{"compound": "Rb3VSe4", "space_group": "I-42m", "method": "PW91", "calculated smallest valence-to-conduction band gap at the same k-point [eV]": 1.344}
{"compound": "trigonal Cd1 Hg3 S4", "space_group": "P3m1, no. 156", "method": "PET-MAD-S 1.6 (machine-learned potential)", "heat of formation [eV per atom]": -0.4}